Ba3Mg3Pd3ZnCd2 in Cm was studied in AM05 (remark: doubtful: it includes the strain energy of another functional's geometry), where its enthalpy of mixing ΔH_mix from the R3m end members BaMgPdZn and BaMgPdCd equals 1.348 meV/atom.